Formula & Symmetry & Case & Method & Remark & Result \\
\hline
orthorhombic ordered YSc3Sb3.5As0.5 & Imm2 & - & r2SCAN & - & formation enthalpy -1.23 eV/atom \\
monoclinic ordered Hf0.75Ti0.25S0.75Se1.25 & Pm & 2D sheet, 2 layers & r2SCAN+D3(BJ) & - & hole conductivity effective mass (directional harmonic mean) 0.189 m_e \\
Ba3Sr2Ca & Cmmm & (100) surface, 13.3 Å film & optB88-vdW & - & computed band gap Eg 0.00 eV \\
L12 Fe3Ga & - & Pb_Fe center, 1 in 24 & BEEF-vdW & - & density of states within about 0.4 eV of the Fermi energy 0.593 states/eV per atom; spin polarisation of the electronic states near the Fermi level -47.45 %; cell spin magnetic moment 51.19 μ_B; max. atomic spin moment ms 2.362 μ_B \\
monoclinic CuGaS3Zn & Cm & - & r2SCAN & - & hole conductivity effective mass (directional harmonic mean) 0.518 m_e; G_VRH 37.05 GPa; Young's modulus (Voigt–Reuss–Hill average) 96.57 GPa; Hill-averaged Poisson ratio 0.303; vL (polycrystal) 5.521 km s⁻¹; isotropic aggregate VS 2.933 km s⁻¹ \\
orthorhombic ordered Ge0.75Si0.25 & Pmma & - & DD-RSH-CAM & - & computed maximum bandgap in the neighbourhood of the Fermi energy 0.784 eV; computed occupied-unoccupied gap 0.784 eV \\
rhombohedral CSY2 & R-3m & neutral V_C center, 28-atom cell & PBEsol & - & density of states within about 0.4 eV of the Fermi energy 0.200 states/eV per atom \\
tetragonal As2O8ScY & I-4m2 & neutral V_As center (site 2 of 2), 36-atom cell & LDA & - & cell spin magnetic moment 1 μ_B; max. atomic spin moment ms 0.307 μ_B \\
YCu4Ga6 & P-6m2 & - & PBEsol & - & density of states within about 0.4 eV of the Fermi energy 0.320 states/eV per atom \\
InGa4Al3P8 & P-42m & Ge substituting for P (next to 1 Al, 2 Ga and 1 In), 1 in 16 & LDA & - & computed maximum bandgap in the neighbourhood of the Fermi energy 0.857 eV; computed occupied-unoccupied gap 0.000 eV \\
monoclinic ordered PbSn2Zn0.5Hg0.5Se4 & C2/m & - & vdW-DF2 & doubtful: it includes the strain energy of another functional's geometry & ΔE_mix vs. P2/m PbSn2HgSe4 and P2/m PbSn2ZnSe4 1.997 meV atom⁻¹ \\
Ni3AlAg2Cu9 & Cm & - & PET-OMat-S (machine-learned potential) & - & incompressibility 139 GPa \\
monoclinic ordered InP0.125As0.875 & Pm & neutral P_As center (site 2 of 7), 32-atom cell & PBEsol+D3 & - & computed occupied-unoccupied gap 0.000 eV \\
trigonal IrSb2Zr6 & P31m & neutral V_Sb center, 27-atom cell & r2SCAN & - & density of states within about 0.4 eV of the Fermi energy 0.877 states/eV per atom \\
hexagonal MgSr5 & P-62m & (10-10) face, 18.2 Å film & PET-OMat-S (machine-learned potential) & - & surface energy σ 0.31 J/m² \\
tetragonal Hf2RuZn & P4/mmm & neutral V_Ru center, 32-atom cell & r2SCAN & - & density of states within about 0.4 eV of the Fermi energy 0.418 states/eV per atom \\